At the optB88-vdW level, NbTaAgLiO₆ [C2] shows a conduction-band effective mass of 1.11 m₀. According to PBEsol, SnZrPb₂O₆ [Amm2] (-2% (100) biaxial strain) has a conduction-band effective mass of 0.44 m₀. At the PBE level, In2GaAlO6 [R3] (+2.25% uniaxial strain along [0001]) shows a conduction-band effective mass of 0.21 m₀. At the optB86b-vdW level, GaMg₂AgSe₄ [Pmn2₁] (+2.4% (010) biaxial strain) shows a conduction-band effective mass of 0.14 m₀.